When a neutral missing zirconium atom (next to 1 C and 2 O) in C1 O1 Zr4 in #30 (24-atom cell, from the pure elements) is calculated with optPBE-vdW (remark: doubtful: it includes the strain energy of another functional's geometry), the energy of formation is 2.92 eV.
When a neutral zirconium interstitial in C3 Mo2 Zr2 in #160 (28-atom cell, from the pure elements) is calculated with r2SCAN+D3(BJ)-ATM, the energy of formation is 4.04 eV.
We ran PBEsol on a neutral Nb vacancy in Sr2CaNbO6 in P21/c (40-atom cell, from the pure elements) and found that its energy of formation is 10.82 eV.
When a neutral missing yttrium atom (next to 3 Al, 1 Ga and 7 Y) in Al2 Ga1 Y8 in #2 (33-atom cell, from the pure elements) is calculated with PET-OMAD-S (machine-learned potential), the energy of formation is 1.43 eV.
We ran optB88-vdW on neutral zinc on the palladium site (site 1 of 7) in As1 Pd14 Zn1 in #38 (32-atom cell, from the pure elements) (remark: doubtful: it includes the strain energy of another functional's geometry) and found that its energy of formation is -1.50 eV.
We ran r2SCAN+SOC on a neutral missing titanium atom (site 3 of 5) in ordered Zr0.25Ti1.75C in #6 (36-atom cell, from the pure elements) (remark: doubtful: it includes the strain energy of another functional's geometry) and found that its energy of formation is 4.44 eV.
When a neutral hydrogen interstitial defect in Hf1 La2 O5 in #63 (48-atom cell, from the pure elements) is calculated with PBEsol, the energy of formation is 1.36 eV.
We ran r2SCAN-L on a neutral germanium interstitial in C1 Ge2 in #141 (30-atom cell, C-rich) (remark: doubtful: it includes the strain energy of another functional's geometry) and found that its energy of formation is 2.14 eV.
We ran PBEsol on a neutral missing calcium atom in Ca1 Nb2 O6 in #12 (36-atom cell, from the pure elements) and found that its energy of formation is 11.36 eV.
We ran HSE06 on a neutral missing tantalum atom in Co2 Ta1 Ti1 in #123 (32-atom cell, from the pure elements) (remark: doubtful: it includes the strain energy of another functional's geometry) and found that its energy of formation is 3.31 eV.
When a neutral missing nitrogen atom (site 2 of 6) in Al1 N6 Nb1 W4 in #156 (48-atom cell, from the pure elements) is calculated with HSE06 (remark: doubtful: it includes the strain energy of another functional's geometry), the energy of formation is 0.52 eV.
When neutral platinum on the magnesium site in Al1 Cu1 Mg3 Pt1 Y3 in #143 (27-atom cell, from the pure elements) is calculated with SevenNet-l3i5 (machine-learned potential) (remark: doubtful: it relaxed to a cell whose proportions differ from the given one's by over 8%), the energy of formation is -1.41 eV.
When a neutral missing cobalt atom in Br1 Co2 Na5 S4 in #107 (36-atom cell, from the pure elements) is calculated with PBEsol, the energy of formation is 0.81 eV.
We ran r2SCAN on a neutral missing indium atom (site 2 of 5) in In5 N2 P3 in #8 (30-atom cell, from the pure elements) and found that its energy of formation is 2.95 eV.
When a neutral missing selenium atom (site 2 of 3) in Se6 Te1 Zn7 in #44 (28-atom cell, from the pure elements) is calculated with r2SCAN (remark: doubtful: it includes the strain energy of another functional's geometry), the energy of formation is 3.74 eV.
We ran PBEsol on a neutral indium interstitial in Al1 Ga4 In1 Sb6 in #3 (24-atom cell, from the pure elements) (remark: doubtful) and found that its energy of formation is 1.69 eV.
We ran PBEsol on a neutral antimony interstitial in Bi1 La2 Pd4 Sb3 in #115 (30-atom cell, from the pure elements) and found that its energy of formation is 1.86 eV.
When a neutral missing sodium atom in Co1 La1 Na1 O6 W1 in #11 (40-atom cell, from the pure elements) is calculated with r2SCAN, the energy of formation is 2.90 eV.
We ran GAM on a neutral missing selenium atom (site 5 of 7) in ordered In0.125Ga0.875Te0.125Se0.875 in #1 (32-atom cell, from the pure elements) (remark: doubtful: it includes the strain energy of another functional's geometry) and found that its energy of formation is 2.34 eV.
When a neutral Zr interstitial in Hf2Zr2S3Se5 in P1 (48-atom cell, from the pure elements) is calculated with LDA (remark: doubtful: it includes the strain energy of another functional's geometry), the energy of formation is -2.40 eV.
We ran r2SCAN on a neutral oxygen interstitial defect in Heusler ZrAu2In (32-atom cell, from the pure elements) and found that its energy of formation is -1.19 eV.
When a neutral missing phosphorus atom in C2 Nb4 P1 Zn1 in #187 (32-atom cell, from the pure elements) is calculated with PBEsol, the energy of formation is 3.07 eV.
We ran OFR2 on neutral scandium on the magnesium site in Al1 Au4 Mg2 Sc1 in #166 (32-atom cell, from the pure elements) (remark: doubtful: it includes the strain energy of another functional's geometry) and found that its energy of formation is -0.64 eV.
When a neutral missing gallium atom (site 1 of 3) in Ba2 Ga3 Si1 in #187 (24-atom cell, from the pure elements) is calculated with r2SCAN (remark: doubtful), the energy of formation is 1.66 eV.